Calculated properties

Calculations on 3R-MoSSe (space group R3m) with PBE+D3(BJ) yield a lowest zone-center optical phonon frequency (negative if imaginary) of 206.1 1/cm, a mean high-frequency relative permittivity of 14.09 and a zero-frequency electronic refractive index (directional average) of 3.753.